Crystal & System & Theory & Remark & Stable charge state across the SnO band gap [e] \\
\hline
an O vacancy near the interface of amorphous Al2O3 on SnO(001) & 0.8 Å into the amorphous Al2O3 from interface 2, at a site bonded to 2 Al & TASK & one site in one model; shallow levels aren't counted & 0.00 \\